Computed values

Compound; System; Functional; Remark; Result
the aqueous cleavage of the Si-N bond of Si(NHSiH3)2(NH2)-NH2 (a cluster model of silicon nitride) by HF with H3O⁺; 3 further explicit waters, etchant at 1 mol/L, its parts already together, a second alternative to the lowest path found, associative path; r2SCAN-D4/SMD//B3LYP-D4; "this method missed its lab check; rough, as a constrained structure stands in for a saddle; ωB97M-V's Si-N barriers are far below those from measured etch rates"; ΔG‡(25 °C, largest rise from reactants or any earlier minimum) 42.7 kJ mol⁻¹
Ge–N bond breaking by acid (H3O⁺) hydrolysis at an oxidized germanium nitride surface in water (cluster model: Ge(OH)3-NHGe(OH)3); associative pathway, 3 additional explicit waters, etchant concentration 1 mol/L; r2SCAN-D4/SMD//B3LYP-D4; "this method missed its lab check; a lower path may exist"; "ΔG‡(25 °C, largest rise from reactants or any earlier minimum) 27.3 kJ mol⁻¹; log10 k (Eyring, per bond, k in s⁻¹, 25 °C, 1 M etchant) 8.0"
aqueous reaction between the HF2⁻ anion and Si(CH2SiH3)(OH)2-CH2SiH3 (a cluster analogue of SiC or SiCO) that breaks the Si–C linkage; associative pathway, 3 additional explicit waters, etchant concentration 1 mol/L; LC-ωPBE-D3(BJ)/SMD//B3LYP-D4; this method missed its lab check; "ΔG‡(25 °C, largest rise from reactants or any earlier minimum) 167.9 kJ mol⁻¹; log10 k (Eyring, per bond, k in s⁻¹, 25 °C, 1 M etchant) -16.6"
bond-breaking attack of aqueous OH⁻ on the Si–Cl bond of a Si(OSiH3)(OH)2-Cl cluster modeling a residual Cl impurity in SiO2; extra explicit H2O: 3, etchant: 1 mol/L, pathway: direct, no adduct; r2SCAN-D4/SMD//B3LYP-D4; this method missed its lab check; "ΔG‡(25 °C, largest rise from reactants or any earlier minimum) 49.5 kJ mol⁻¹; log10 k (Eyring, per bond, k in s⁻¹, 25 °C, 1 M etchant) 4.1"
cleavage of the Si–O bond in Si(CH3)3-OSiH3, a molecular model of low-k organosilicate glass, by the HF2⁻ ion in water; 3 extra explicit H2O, [etchant] = 1 M, direct, adduct-free alternative to the lowest pathway found; DLPNO-CCSD(T)/CBS//B3LYP-D4 plus ωB97M-V/SMD solvation; this method missed its lab check; ΔG‡(25 °C, largest rise from reactants or any earlier minimum) 92.1 kJ mol⁻¹
aqueous Si(OH)2F-OSi(OH)3 + OH⁻ reaction (Si–O cleavage, SiO2 cluster model); associative pathway, 4 additional explicit waters, etchant concentration 1 mol/L; ωB97M-V/C-PCM//B3LYP-D4; this method missed its lab check; "ΔG‡(25 °C, largest rise from reactants or any earlier minimum) 45.5 kJ mol⁻¹; log10 k (Eyring, per bond, k in s⁻¹, 25 °C, 1 M etchant) 4.8"
rupture of the Si–N bond of Si(NH2)3-NHSiH3 (a molecular model of silicon nitride) by a water molecule aided by the H2PO4⁻ anion under aqueous conditions; extra explicit waters: 3, etchant: 1 M, mechanism: associative, path: alternative to the lowest found; r2SCAN-D4/SMD//B3LYP-D4; "this method missed its lab check; ωB97M-V's Si-N barriers are far below those from measured etch rates"; ΔG‡(25 °C, largest rise from reactants or any earlier minimum) 39.1 kJ mol⁻¹
wet-etch reaction in which aqueous HF2⁻ breaks the Si-Si bond of silicon modeled as a SiH2(OH)-SiH(SiH3)2 cluster; associative pathway, 3 additional explicit waters, etchant concentration 1 mol/L; ωB97M-V/C-PCM//B3LYP-D4; this method missed its lab check; "ΔG‡(25 °C, largest rise from reactants or any earlier minimum) 54.2 kJ mol⁻¹; log10 k (Eyring, per bond, k in s⁻¹, 25 °C, 1 M etchant) 3.3"
aqueous cleavage of the In-N bond of [In(OH)3-NH2]⁻ (a cluster model of InN in an alkali) by H2O2 (keeping its O-O bond); 3 extra explicit H2O, [etchant] = 1 M, incoming ligand coordinates to the metal first; ωB97M-V/C-PCM//B3LYP-D4; "this method missed its lab check; the metal has fewer neighbors than in many solids, so may react far more easily than its film; the metal may hold too few waters; ωB97M-V's barriers on metals are below measured ones"; "ΔG‡(25 °C, largest rise from reactants or any earlier minimum) 35.0 kJ mol⁻¹; log10 k (Eyring, per bond, k in s⁻¹, 25 °C, 1 M etchant) 6.7"
the aqueous cleavage of the Si-H bond of Si(OSiH3)3-H (a cluster model of silicon's native oxide) by NH3; 3 further explicit waters, etchant at 1 mol/L, an alternative to the lowest path found, associative path; LC-ωPBE-D3(BJ)/SMD//B3LYP-D4; this method missed its lab check; ΔG‡(25 °C, largest rise from reactants or any earlier minimum) 133.2 kJ mol⁻¹
the aqueous cleavage of the As-O bond of As(OH)2-OAs(OH)2 (a cluster model of the native oxide of a III-V compound of As) by HF2⁻; 3 further explicit waters, etchant at 1 mol/L, direct path with no adduct; r2SCAN-D4/SMD//B3LYP-D4; this method missed its lab check; "ΔG‡(25 °C, largest rise from reactants or any earlier minimum) 54.1 kJ mol⁻¹; log10 k (Eyring, per bond, k in s⁻¹, 25 °C, 1 M etchant) 3.3"
the aqueous cleavage of the Si-O bond of Si(CH3)(OH)2-OSiH3 (a cluster model of a low-k organosilicate) by water (helped by H2SO4); 3 further explicit waters, etchant at 1 mol/L, its parts already together, associative path; ωB97M-V/C-PCM//B3LYP-D4; this method missed its lab check; "ΔG‡(25 °C, largest rise from reactants or any earlier minimum) 73.2 kJ mol⁻¹; log10 of the reaction rate per bond in 1/s from the Eyring equation at 25 °C with the preassociated etchant complex at 1 M 0.0"
aqueous cleavage of the B-O bond of B(OH)2-OSi(OH)3 (a cluster model of borosilicate glass) by water (helped by ethylenediamine); associative pathway, 3 additional explicit waters, etchant concentration 1 mol/L; ωB97M-V/C-PCM//B3LYP-D4; this method missed its lab check; "ΔG‡(25 °C, largest rise from reactants or any earlier minimum) 50.1 kJ mol⁻¹; log10 k (Eyring, per bond, k in s⁻¹, 25 °C, 1 M etchant) 4.0"
aqueous cleavage of the Ti-N bond of Ti(NH2)3-NHTi(NH2)3 (a cluster model of a nitrogen-rich nitride of Ti) by H3PO4; 3 extra explicit H2O, [etchant] = 1 M, incoming ligand coordinates to the metal first; PBE0-D3(BJ)/SMD//B3LYP-D4; "this method missed its lab check; rough, as its top isn't a saddle; the metal has fewer neighbors than in many solids, so may react far more easily than its film; the metal may hold too few waters; ωB97M-V's barriers on metals are below measured ones; forms with a further bridge, which can be much lower, were left out"; "ΔG‡(25 °C, largest rise from reactants or any earlier minimum) 50.7 kJ mol⁻¹; log10 k (Eyring, per bond, k in s⁻¹, 25 °C, 1 M etchant) 3.9"
aqueous SiF3-OSiH3 + H2SO4 reaction (Si–O cleavage, SiO2 cluster model); associative reaction path, 1 M etchant as a preformed complex, 3 added explicit waters; ωB97M-V/SMD//B3LYP-D4; this method missed its lab check; "ΔG‡(25 °C, largest rise from reactants or any earlier minimum) 65.6 kJ mol⁻¹; log10 of the reaction rate per bond in 1/s from the Eyring equation at 25 °C with the preassociated etchant complex at 1 M 1.3"
the aqueous cleavage of the Si-Si bond of SiH(SiH3)2-SiH3 (a cluster model of silicon) by HF2⁻ with NH4⁺; 3 further explicit waters, etchant at 1 mol/L, its parts already together, associative path; LC-ωPBE-D3(BJ)/SMD//B3LYP-D4; this method missed its lab check; "ΔG‡(25 °C, largest rise from reactants or any earlier minimum) 134.2 kJ mol⁻¹; log10 of the reaction rate per bond in 1/s from the Eyring equation at 25 °C with the preassociated etchant complex at 1 M -10.7"
Si–O hydrolysis (cluster: Si(OH)3-OSiH3, model for: SiO2, reagent and solvent: water); microsolvated by 2 additional waters, in pure water, associative channel; ωB97M-V/SMD//B3LYP-D4; this method missed its lab check; "ΔG‡(25 °C, largest rise from reactants or any earlier minimum) 95.1 kJ mol⁻¹; log10 of the reaction rate per bond in 1/s from the Eyring equation for pure water at 25 °C -3.9"
aqueous-phase Si–N bond scission via acidic hydrolysis with H3O⁺ at the Si(NH2)2-NH site of a Si(NH2)2NH(SiH2NH) ring cluster representing silicon nitride; extra explicit waters: 3, etchant: 1 M, mechanism: associative, path: alternative to the lowest found; LC-ωPBE-D3(BJ)/SMD//B3LYP-D4; "this method missed its lab check; ωB97M-V's Si-N barriers are far below those from measured etch rates"; ΔG‡(25 °C, largest rise from reactants or any earlier minimum) 17.2 kJ mol⁻¹
the aqueous cleavage of the Si-Ge bond of Si(GeH3)(OH)2-GeH3 (a cluster model of SiGe) by water (helped by HF); 3 further explicit waters, etchant at 1 mol/L, direct path with no adduct; LC-ωPBE-D3(BJ)/SMD//B3LYP-D4; "this method missed its lab check; ωB97M-V's barriers for Ge and SiGe are far above those from measured etch rates"; "ΔG‡(25 °C, largest rise from reactants or any earlier minimum) 100.0 kJ mol⁻¹; log10 k (Eyring, per bond, k in s⁻¹, 25 °C, 1 M etchant) -4.7"
Si-N bond breaking by aqueous N(CH3)4⁺/OH⁻ etchant in the Si nitride model cluster Si(NH2)3-NH2; associative reaction path, 1 M etchant as a preformed complex, 3 added explicit waters; ωB97M-V/SMD//B3LYP-D4; "this method missed its lab check; ωB97M-V's Si-N barriers are far below those from measured etch rates"; "ΔG‡(25 °C, largest rise from reactants or any earlier minimum) 65.9 kJ mol⁻¹; log10 of the reaction rate per bond in 1/s from the Eyring equation at 25 °C with the preassociated etchant complex at 1 M 1.3"
aqueous Si(OSiH3)(OH)2-OH + H3PO4 reaction (Si–O cleavage, SiO2 cluster model); associative pathway, 3 additional explicit waters, etchant concentration 1 mol/L; LC-ωPBE-D3(BJ)/SMD//B3LYP-D4; this method missed its lab check; "ΔG‡(25 °C, largest rise from reactants or any earlier minimum) 54.8 kJ mol⁻¹; log10 k (Eyring, per bond, k in s⁻¹, 25 °C, 1 M etchant) 3.2"
hydrolytic cleavage of the Si–H bond in SiH(SiH3)2-H (a cluster representing silicon) in liquid water; microsolvated by 4 additional waters, in pure water, associative channel; ωB97M-V/SMD//B3LYP-D4; this method missed its lab check; "ΔG‡(25 °C, largest rise from reactants or any earlier minimum) 123.9 kJ mol⁻¹; log10 of the reaction rate per bond in 1/s from the Eyring equation for pure water at 25 °C -8.9"
F⁻ attack on SiCl2(OH)-Cl in water with cleavage of the Si–Cl bond; associative pathway, 3 additional explicit waters, etchant concentration 1 mol/L; LC-ωPBE-D3(BJ)/SMD//B3LYP-D4; this method missed its lab check; "ΔG‡(25 °C, largest rise from reactants or any earlier minimum) 42.5 kJ mol⁻¹; log10 k (Eyring, per bond, k in s⁻¹, 25 °C, 1 M etchant) 5.4"
aqueous-phase Zn–O bond scission by H3PO4 in the Zn(OH)(H2O)2–OSn(OH)3 cluster model of In-, Ga-, Zn- or Sn-based oxides (IGZO, ITO, etc.); 3 extra explicit H2O, [etchant] = 1 M, incoming ligand coordinates to the metal first; r2SCAN-D4/SMD//B3LYP-D4; "this method missed its lab check; the metal has fewer neighbors than in many solids, so may react far more easily than its film; the metal may hold too few waters; ωB97M-V's barriers on metals are below measured ones; forms with a further bridge, which can be much lower, were left out"; "ΔG‡(25 °C, largest rise from reactants or any earlier minimum) 12.8 kJ mol⁻¹; log10 k (Eyring, per bond, k in s⁻¹, 25 °C, 1 M etchant) 10.5"
aqueous GeH(GeH3)2-SiH3 + HF2⁻ reaction (Ge–Si cleavage, SiGe cluster model); extra explicit H2O: 3, etchant: 1 mol/L, pathway: direct, no adduct; PBE0-D3(BJ)/SMD//B3LYP-D4; "this method missed its lab check; ωB97M-V's barriers for Ge and SiGe are far above those from measured etch rates"; "ΔG‡(25 °C, largest rise from reactants or any earlier minimum) 183.7 kJ mol⁻¹; log10 k (Eyring, per bond, k in s⁻¹, 25 °C, 1 M etchant) -19.4"
aqueous oxidation of the Si-Si bond of SiH2(OH)-SiH2CH3 (a cluster model of carbon-doped silicon) by HO2⁻; microsolvated by 3 additional H2O, c(etchant) = 1 mol/L, oxidation in multiple steps; DLPNO-CCSD(T)/CBS//B3LYP-D4 plus ωB97M-V/SMD solvation; this method missed its lab check; "ΔG‡(25 °C, largest rise from reactants or any earlier minimum) 32.7 kJ mol⁻¹; log10 k (Eyring, per bond, k in s⁻¹, 25 °C, 1 M etchant) 7.1"
NH3-assisted hydrolysis of the Si–Ge bond in the SiGe cluster model SiH2(GeH3)-GeH3 in aqueous solution; extra explicit H2O: 3, etchant: 1 mol/L, pathway: direct, no adduct; ωB97M-V/C-PCM//B3LYP-D4; "this method missed its lab check; ωB97M-V's barriers for Ge and SiGe are far above those from measured etch rates"; "ΔG‡(25 °C, largest rise from reactants or any earlier minimum) 78.3 kJ mol⁻¹; log10 k (Eyring, per bond, k in s⁻¹, 25 °C, 1 M etchant) -0.9"
aqueous cleavage of the Si-O bond of Si(OH)-O at a corner of the cube Si8O12, whose other corners bear H (a cluster model of SiO2) by HF2⁻; associative pathway, 3 additional explicit waters, etchant concentration 1 mol/L; ωB97M-V/C-PCM//B3LYP-D4; this method missed its lab check; "ΔG‡(25 °C, largest rise from reactants or any earlier minimum) 54.7 kJ mol⁻¹; log10 k (Eyring, per bond, k in s⁻¹, 25 °C, 1 M etchant) 3.2"
H3O⁺-assisted cleavage of the Ge–O bond by HF in water for the GeCl2(OH)-OGeH3 cluster model of GeO2; associative reaction path, 1 M etchant as a preformed complex, 3 added explicit waters; LC-ωPBE-D3(BJ)/SMD//B3LYP-D4; this method missed its lab check; "ΔG‡(25 °C, largest rise from reactants or any earlier minimum) 47.0 kJ mol⁻¹; log10 of the reaction rate per bond in 1/s from the Eyring equation at 25 °C with the preassociated etchant complex at 1 M 4.6"
the aqueous cleavage of the Si-N bond of Si(NHSiH3)3-NH2 (a cluster model of silicon nitride) by water (helped by NH3); 3 further explicit waters, etchant at 1 mol/L, associative path; PBE0-D3(BJ)/SMD//B3LYP-D4; "this method missed its lab check; ωB97M-V's Si-N barriers are far below those from measured etch rates"; "ΔG‡(25 °C, largest rise from reactants or any earlier minimum) 61.3 kJ mol⁻¹; log10 k (Eyring, per bond, k in s⁻¹, 25 °C, 1 M etchant) 2.1"
aqueous Si-O scission with F⁻ as the etching species (Si(OH)3-OSi(OH)3 cluster for SiO2); 1 further explicit water, etchant at 1 mol/L, associative path; DLPNO-CCSD(T)/CBS//B3LYP-D4 plus ωB97M-V/SMD solvation; "this method missed its lab check; with so few waters the separated reactants lie too high, so the etchant seems too reactive"; "ΔG‡(25 °C, largest rise from reactants or any earlier minimum) 43.9 kJ mol⁻¹; log10 k (Eyring, per bond, k in s⁻¹, 25 °C, 1 M etchant) 5.1"
the aqueous cleavage of the Ge-H bond of GeH(SiH3)2-H (a cluster model of SiGe) by HF; 3 further explicit waters, etchant at 1 mol/L, direct path with no adduct; r2SCAN-D4/SMD//B3LYP-D4; "this method missed its lab check; ωB97M-V's barriers for Ge and SiGe are far above those from measured etch rates"; "ΔG‡(25 °C, largest rise from reactants or any earlier minimum) 130.9 kJ mol⁻¹; log10 k (Eyring, per bond, k in s⁻¹, 25 °C, 1 M etchant) -10.1"